DFT results

Within rev-vdW-DF2, cyclo[C(O)CCHCHCHCCH₂CH₂]* → CCHCHCHCCH₂CH₂CO* on Rh(211) is found to have a length of the breaking C-C bond at the TS of 2.04 angstrom, an abs(ν_imag) at the TS, rigid slab of 549 1/cm, a net Bader charge of the adsorbate at the transition state of -0.92 e and a ZPE(TS) − ZPE(reactant state) of -0.07 eV.